Simulation summary

Formula & Symmetry & Case & Method & Remark & Result \\
\hline
the reaction Mo((CH3)3CN)2Cl2* → Mo((CH3)3CN)2Cl* + Cl* on Mo(110) precovered with 11.4 Si per nm² & - & 1.75 nm² cell & rev-vdW-DF2 & the surface itself rearranges & Mo-Cl distance in the transition state (breaking bond) 3.07 Å; magnitude of the transition state's imaginary frequency (rigid slab) 74 cm-1; net Bader charge on the adsorbate in the transition state -2.06 e; zero-point correction to the forward barrier -0.02 eV \\
reconstructed SrO-terminated tetragonal SrTiO3(001) after hydroxylation, with bridging OH on two Sr and lattice OH, carrying 6.6 adsorbed HCl per nm² & - & 1.21 nm² cell & r2SCAN+rVV10 & a rebuilt layer, which a real surface needn't reach & number of broken back bonds in the cell 14 \\
the reaction SiCl3* → SiCl2* + Cl* on Ru/Si-terminated CsCl-type RuSi(110) precovered with 14.4 Si per nm² & - & 0.97 nm² cell & optB88-vdW//rev-vdW-DF2 & the same calculation in rev-vdW-DF2 missed its lab check on clean surfaces' barriers & activation barrier from the adsorbed reactant 0.67 eV \\
NbN & Fm-3m & in shear on (111) along [1-10], other stresses relaxed & DFT (r2SCAN) & in r2SCAN the structure is unstable, or nearly so, even before it's strained & strain normal to the plane (at 1.4% shear strain) 0.0 %; strain normal to the plane (at 3.5% shear strain) 0.2 %; strain normal to the plane (at 7% shear strain) 0.8 %; strain normal to the plane (at 8.8% shear strain) 1.3 %; strain normal to the plane (at 9.6% shear strain) 1.6 %; strain normal to the plane (at 10.5% shear strain) 2.2 % \\
AlNi3 & Pm-3m & disorder due to antisite defects, long-range order parameter 0.90, where 1 is ordered and 0 random, begun with parallel moments & r2SCAN on PBEsol geometries & any ferromagnetism of this host is weak, and may not be real; this functional tends to overestimate metals' moments & mean size of an atom's magnetic moment 0.24 μB; largest size of an atom's magnetic moment 0.90 μB \\
CuAu-ordered Ga0.5Al0.5As & P-4m2 & iridium-on-gallium substitution (Ir_Ga), an ordered alloy & hybrid DFT (HSE06) & - & distance from the Ir atom to its nearest neighbour, As (charge +2) 2.36 Å; displacement of the Ir atom from the lattice site (charge +2) 0.05 Å; distance from the Ir atom to its nearest neighbour, As (charge +1) 2.38 Å; displacement of the Ir atom from the lattice site (charge +1) 0.05 Å; distance from the Ir atom to its nearest neighbour, As (charge 0) 2.39 Å; displacement of the Ir atom from the lattice site (charge 0) 0.02 Å \\
sapphire (Al2O3) & - & fluorine-lanthanum pair (F_O–La_Al), in its lowest form at each charge & hybrid DFT (HSE06) & it may have changed its form; not checked against measurements & change in formation energy at -2% biaxial strain in the (001) plane (charge -1, Fermi level at the valence band top) 1328 meV \\
MeOH adsorbed on GaN(0001), with three Cl for every four top Ga atoms & - & coverage 0.95 per nm², intact & HSE06-D3//r2SCAN+rVV10 & not checked against measurements; the slab has an unscreened polarization field; at best metastable, as a reacted form is lower in r2SCAN+rVV10 & adsorption energy (negative if bound) -0.61 eV \\
elementary step *Al(CH3)3F + *WOF3 → *Al(CH3)2F + *WO(CH3)F3 on the W(110) surface & - & - & optB88-vdW//rev-vdW-DF2 & the same calculation in rev-vdW-DF2 missed its lab check; a pose with a barely broken bond is lower; a lower path, on which other bonds change too, may exist; further bonds break past the saddle & activation barrier from the separately adsorbed reactants 1.33 eV \\
cubic Y2O3 & Ia-3 & iron-on-yttrium substitution (Fe_Y), charge -1, spin 2, on the Y site with 6 O at a mean 2.28 Å, about Ci symmetry, nucleus: O with 3 Y at 2.22 to 2.28 Å and 1 Fe at 2.30 Å, 2.3 Å from the atom with the most spin, mean of 4 alike & PBEsol on HSE06 geometries & - & isotropic ¹⁷O hyperfine coupling a -7.13 MHz; axial ¹⁷O hyperfine coupling b (A∥ = a + 2b) -1.66 MHz; quadrupole coupling eQVzz/h of ¹⁷O -2.01 MHz; net spin on the atom (in its Voronoi cell) 0.050 electrons \\
HfO2 & Pca21 & lanthanum-silicon pair (La_Hf–Si_Hf), charge 0, spin 1/2, about C1 symmetry, nucleus: O with 1 Si at 1.70 Å, 1 Hf at 2.23 Å and 1 La at 2.59 Å, 2.09 Å from the atom with the most spin & hybrid DFT (HSE06) & a lower, rearranged state exists; the electron may be partly the host's own & principal ¹⁷O hyperfine value (smallest in size) -32.1 MHz; principal ¹⁷O hyperfine value (middle in size) -32.3 MHz; principal ¹⁷O hyperfine value (largest in size) -185 MHz; core-polarization part of the isotropic ¹⁷O hyperfine coupling 42.9 MHz \\
dissociative (e,2e) ionization of gas-phase WCl5(SH) to SH⁺ and neutral WCl5 & - & - & CCSD(T)//ωB97X-D3(BJ) & not checked against measurements; some of this molecule's thresholds have a large triples correction & thermochemical threshold energy at 0 K 11.76 eV \\
2H-MoTe2 (P63/mmc) with Sb on 2.08% of the Te sites (5.4×10²⁰ cm⁻³) & - & bulk layered crystal, periodic array of neutral dopants, at the undoped r2SCAN+rVV10 lattice & r2SCAN on r2SCAN+rVV10 geometries & the same calculation in HSE06 missed its lab check & change from spin-orbit coupling in the optical effective mass (undoped host with as many holes in rigid bands) -1 % \\
cubic SrTiO3 (Pm-3m) with Cl on 1.23% of the O sites (6.2×10²⁰ cm⁻³) & - & periodic array of neutral dopants, at the undoped r2SCAN lattice & DFT (r2SCAN) & not checked against measurements; forms that distort the whole host were lower & change from spin-orbit coupling in the Fermi level's depth in the band (undoped host with as many electrons in rigid bands) 0.009 eV \\
AuAl2 & Fm-3m & dissolved Cr, rich limits set by the pure elements or spontaneous vacancies, ignoring other compounds & PBEsol on r2SCAN geometries & the same calculation in r2SCAN missed its lab check & equilibrium activation energy of diffusion by Al vacancies, from its most stable site (Au-rich) 2.19 eV; equilibrium activation energy of diffusion by Al vacancies, from its most stable site (Al-rich) 2.87 eV \\
aqueous Si-Si bond oxidation reaction SiH2(OH)-SiH3 + H2SO5 (cluster model of silicon) & - & 3 further explicit waters, etchant at 1 mol/L, its parts already together, multistep oxidation & ωB97M-V/SMD//B3LYP-D4 & this method missed its lab check; the change with temperature is unreliable & Gibbs energy barrier at 80 °C (largest rise from the reactants or any minimum reached first) 96.2 kJ/mol; log10 of the Eyring rate per bond in s⁻¹ (80 °C, 1 mol/L of preassociated etchant) -1.4; Gibbs energy barrier at 130 °C (largest rise from the reactants or any minimum reached first) 104.7 kJ/mol; log10 of the Eyring rate per bond in s⁻¹ (130 °C, 1 mol/L of preassociated etchant) -0.6 \\